Simulation summary

Ag2Cu2TiS4 (I-42m) by DFT-r2SCAN -> mean longitudinal polar phonon 26 meV
Cu2(AsO4)Cl (P2_1/m), at 600 K by DFT-r2SCAN -> median speed (heat carriers along the best direction) 2.4 km/s, median lifetime (heat carriers along the best direction) 3.5 ps
C6H8AgIN2 (P-1) by DFT-HSE06 -> electronic permittivity 3.19, refractive index 1.79, birefringence 0.170, reflectance below the gap 0.080, electronic polarisability 20.8 Å³ per formula unit
CsRe(H3PO4)(HPO4)2 (P-1) by DFT-r2SCAN -> highest phonon frequency 3351 cm-1, highest longitudinal phonon frequency at gamma 3351 cm-1, mean phonon frequency 736 cm-1, Debye temperature of the mean phonon frequency 1411 K, widest phonon gap 1375 cm-1, zero point energy 136.8 meV/atom
K2NaAlO3 (Cmme), at 300 K by DFT-r2SCAN -> cubic forces at classical thermal displacements percent of harmonic 19, four phonon percent of heat carrying phonons scattering 11, tunnelling percent of conductivity 12
Mg2TaN3 (C2/m), n-type conduction by r2SCAN with spin–orbit coupling -> highest power factor over relaxation time (with a coefficient of at least 100 microvolt per K, 300 K) 3.5 ×10¹⁰ W/(m K² s), highest power factor over relaxation time (with a coefficient of at least 100 microvolt per K, 600 K) 28 ×10¹⁰ W/(m K² s)
GeSiSe3 (P-31m), at 300 K by r2SCAN+rVV10 (remark: metallic, and in good metals electrons carry most of the heat; the lattice part leaves out scattering by electrons, so may be too high) -> lattice thermal conductivity (a) 3.5 W/(m K), lattice thermal conductivity (b) 3.5 W/(m K), lattice thermal conductivity (c) 1.1 W/(m K)
olivine-type Mg2SiS4, at 300 K by DFT-r2SCAN -> lattice thermal conductivity (a) 3.2 W/(m K), lattice thermal conductivity (b) 4.3 W/(m K), lattice thermal conductivity (c) 6.5 W/(m K)
BaDyFe4O7 (P1) by r2SCAN+U -> mean phonon frequency (Ba) 88 cm-1, mean phonon frequency (Dy) 131 cm-1, mean phonon frequency (Fe) 206 cm-1, mean phonon frequency (O) 387 cm-1
Zr2N2Se (P6_3/mmc) by DFT-r2SCAN -> mean phonon frequency (Zr) 208 cm-1, mean phonon frequency (N) 518 cm-1, mean phonon frequency (Se) 160 cm-1
CuIn5Se4S4 (P-42m) by r2SCAN+rVV10 -> formation energy -0.66 eV per atom
Ca11(CN2)2N6 (P42/mnm) by DFT-r2SCAN -> rms displacement along one axis at 0 K (Ca) 0.050 Å, rms displacement along one axis at 0 K (C) 0.060 Å, rms displacement along one axis at 0 K (N) 0.066 Å